Calculated properties

According to DFT (PBEsol), HfNb3O8 (hafnium niobium oxide) [No. 8] has an average Nb-site bond length (first coordination sphere) of 2.036 Å. At the DFT (PBEsol) level, Pb3ZrNb2O9 (lead zirconium niobium oxide) [No. 6] shows an average Nb-site bond length (first coordination sphere) of 2.024 Å.